Simulation summary

1. ordered Cs0.5Rb0.5Na2As0.5P0.5 (No. 5): r2SCAN+D3(BJ) (remark: doubtful: it includes the strain energy of another functional's geometry) mixing energy relative to CsRbNa4As2 and CsRbNa4P2 in the Pmm2 structure 0.054 meV atom⁻¹